Calculated properties

Task: estimate the r2SCAN result for the 119Sn Mössbauer spectrum of SrRhZnSn2 (P4/nmm).
Answer: site-averaged isomer shift δIS (CaSnO₃ or SnO₂ reference) 1.81 mm/s

Task: estimate the r2SCAN result for TaIrGa (P-6m2).
Answer: mean Bader basin volume V_Bader of Ta 13.5 Å3, mean Bader basin volume V_Bader of Ir 19.6 Å3 and mean Bader basin volume V_Bader of Ga 12.9 Å3

Q: What does r2SCAN give for AlIr₂ZrLa (I4̄m2, #119)?
A: The interband imaginary permittivity ε″ at 0.5 eV is 51, the interband imaginary permittivity ε″ at 0.75 eV is 53, the interband imaginary permittivity ε″ at 1 eV is 34, the interband imaginary permittivity ε″ at 1.25 eV is 21, the interband imaginary permittivity ε″ at 1.5 eV is 17 and the interband imaginary permittivity ε″ at 2 eV is 15.

Task: estimate the r2SCAN result for Al₂PdRh (P4/mmm, #123).
Answer: wavelength of the dip in R(λ) 420 nm and minimum reflectance of the dip 29 %

Q: What does r2SCAN+U give for UV3O10 (P-1)?
A: The G-modulus is 60.9 GPa, the Young's modulus (Y) is 155 GPa, the Poisson's ratio is 0.27, the mass density is 5.37 g/cm^3, the bulk modulus −V(∂P/∂V) is 95.4 GPa and the universal anisotropy index (5G_V/GR + KV/KR − 6) is 1.7.

Task: estimate the r2SCAN result for NiErP (P6₃/mmc, #194).
Answer: lightness in the CIE L*a*b* color space 72, CIELAB a* 7, b* 16 and CIE 1976 a,b chroma 18

Q: What does HSE06 give for Dy2GeO5 (C2/c) (remark: 4f levels left out)?
A: The calculated smallest valence-to-conduction band separation at the same k-point is 5.75 eV.

Q: What does r2SCAN give for shandite-type SnInCo₃S₂?
A: The Vzz(Co) is 3.31 ×10²¹ V/m², the Co-site field-gradient asymmetry parameter is 0.32, the Co NQCC (absolute value) is 33.6 MHz, the highest NQR transition frequency for Co is 7.12 MHz, the Vzz(In) is -27.1 ×10²¹ V/m² and the In-site field-gradient asymmetry parameter is 0.00.

Q: What does r2SCAN+rVV10 give for YSb₂ (Cmce, #64)?
A: The volume-normalised absorption cross-section of a small spherical particle in water over 400–700 nm is 16 μm²/μm³ and the volume-normalised absorption cross-section of a small spherical particle in water over 700–1350 nm is 5.7 μm²/μm³.

Task: estimate the r2SCAN result for SnIr₂RuSc₄ (R3̄m, #166).
Answer: Sc–Ru nearest-neighbor distance 2.69 Å, Sc–Ir nearest-neighbor distance 2.74 Å and Sc–Sn nearest-neighbor distance 2.91 Å

Task: estimate the r2SCAN result for Pt₃NiSi₄ (P2₁/m, #11).
Answer: lightness in the CIE L*a*b* color space 72, CIELAB a* -1, b* -2 and CIE 1976 a,b chroma 2

Q: What does r2SCAN give for Au₆Cu₅Pd (Cmmm, #65)?
A: The Vzz(Pd) is -1.89 ×10²¹ V/m², the Pd-site field-gradient asymmetry parameter is 0.39, the Pd NQCC (absolute value) is 30.2 MHz and the highest NQR transition frequency for Pd is 8.82 MHz.

Q: What does r2SCAN give for Ni₂GdSiH (Cmcm, #63)?
A: The H NQCC (absolute value) is 0.034 MHz and the highest NQR transition frequency for H is 0.026 MHz.

Task: estimate the r2SCAN result for Ir₆NiV (Fmmm, #69).
Answer: lightness in the CIE L*a*b* color space 89, CIELAB a* 0.00, b* 1 and CIE 1976 a,b chroma 1

Q: What does r2SCAN give for InRhBa (P2₁3, #198)?
A: The avg. Bader charge (Ba) is 1.22 e, the avg. Bader charge (Rh) is -1.20 e and the avg. Bader charge (In) is -0.02 e.

Q: What does r2SCAN+rVV10 give for Al₂CdCl₈ (Pc, #7)?
A: The elastic constant C46 is -0.2 GPa.

Q: What does r2SCAN give for AlAgLi₂ (F4̄3m, #216)?
A: The B0 is 54 GPa.

Q: What does r2SCAN+U give for V₂In₂O₇ (Fd3̄m, #227)?
A: The ∂Eg/∂p is -1.8 meV/GPa, the calculated band-gap deformation potential dE_g/d ln V is 0.40 eV, the calculated direct-gap volume deformation potential aV is -0.08 eV, the volume scaling exponent of the magnetic moment is 0.50 and the bulk modulus −V(∂P/∂V) is 217 GPa.

Q: What does r2SCAN give for In₇Pd₂Ca (I4/mmm, #139)?
A: The reflectance at 450 nm is 70 %, the reflectance at 550 nm is 74 %, the reflectance at 633 nm is 71 % and the reflectance at 650 nm is 72 %.

Task: estimate the r2SCAN result for SrZr4(PO4)6 (R-3).
Answer: ratio of bulk to shear moduli (K/G) 1.41, longitudinal wave speed cL 6.10 km/s, vt 3.69 km/s, vm 4.08 km/s, TD 495 K and κL,min 1.2 W m-1 K-1

Task: estimate the r2SCAN result for Zr (Ibam, #72).
Answer: lightness in the CIE L*a*b* color space 82, CIELAB a* 0.00, b* 2 and CIE 1976 a,b chroma 2

Task: estimate the r2SCAN result for GaIn₁₂Mg₇ (R3̄, #148).
Answer: In 5s electron count per atom (filled states) 1.4, occupied In 5s band center relative to the Fermi level -5.06 eV, In 5p electron count per atom (filled states) 2.2, occupied In 5p band center relative to the Fermi level -3.20 eV, Ga 4s electron count per atom (filled states) 1.6 and occupied Ga 4s band center relative to the Fermi level -5.68 eV

Task: estimate the r2SCAN+rVV10 result for Sn₂LaNaSe₄ (P2/m, #10).
Answer: me* 0.61 m0

Q: What does r2SCAN give for Co₅KS₈ (C2/m, #12)?
A: The B0 is 84 GPa.

Q: What does r2SCAN+rVV10 shifted to the HSE06 gap give for rock salt MgTe?
A: The refractive index n (λ → ∞) is 2.76, the clamped-ion dielectric permittivity ε(∞) is 7.61, the refractive index at 589 nm is 3.00, the absorption threshold for vertical transitions at α = 1 μm⁻¹ is 3.10 eV, the calculated excess of the optical onset over the energy gap is 2.02 eV and the absorption threshold for vertical transitions at α = 10 μm⁻¹ is 3.29 eV.

Task: estimate the HSE06 result for Mo₂KO₂F₉ (P2/c, #13).
Answer: calculated electronic band gap 5.38 eV

Q: What does r2SCAN give for AlMn₃Ta₂ (P6₃/mmc, #194)?
A: The bare plasma frequency ωpl is 1.87 eV, the root-mean-square Fermi velocity is 2.05 ×10⁵ m/s, the interconnect figure of merit ρλ is 30.3 ×10⁻¹⁶ Ω m², the ħω_p,min is 1.60 eV, the largest principal plasma frequency is 1.99 eV and the best-axis ρλ is 26.2 ×10⁻¹⁶ Ω m².

Task: estimate the r2SCAN result for Ag₇Ca₂ (Cmcm, #63).
Answer: avg. Bader charge (Ca) 1.40 e and avg. Bader charge (Ag) -0.40 e

Q: What does r2SCAN+rVV10 give for BiGaBa (P6₃mc, #186)?
A: The Ba 5p electron count per atom (filled states) is 5.9, the occupied Ba 5p band center relative to the Fermi level is -14.49 eV, the Ga 4s electron count per atom (filled states) is 1.6, the occupied Ga 4s band center relative to the Fermi level is -5.94 eV, the Ga 4p electron count per atom (filled states) is 2.2 and the Bi 6s electron count per atom (filled states) is 1.7.

Q: What does r2SCAN give for Cr₇Se₈ (C2/m, #12)?
A: The B0 is 78 GPa.

Q: What does GW (G0W0@r2SCAN) give for Lu₂Ba₃O₆ (I4/mmm, #139)?
A: The calculated smallest valence-to-conduction band separation at the same k-point is 4.11 eV, the QP renormalization factor Z_VBM is 0.76, the quasiparticle residue at the bottom of the conduction band is 0.83, the calculated band gap with SOC is 4.11 eV and the calculated direct gap Eg,dir with spin-orbit coupling included is 4.11 eV.

Q: What does r2SCAN give for KTcF5 (C2/c)?
A: The Tc NQCC (absolute value) is 58.0 MHz and the highest NQR transition frequency for Tc is 9.60 MHz.